Computed values

r²SCAN molecular dynamics predicts that one impact of a neutral 50 eV Ne atom on fluorinated (-111) surface of monoclinic HfO2 with 18.3 fluorine atoms per square nanometer (normal-incidence trajectory, lateral offset 1.14 Å from F (1.0 Å above top) and 1.30 Å from Hf (0.5 Å below top), T = 0 K) (remark: not checked against measurements; one trajectory, not a mean) has a relaxed vertical depth of the Ne left in or on the host, below its highest atom, negative above of 1.5 angstrom, a distance from the Ne that stays to the nearest F atom (after relaxing) of 2.31 Å, a number of bonds of the slab remaining broken among retained atoms, after relaxation of 16 and a count of newly formed bonds among the remaining slab atoms after relaxation of 11.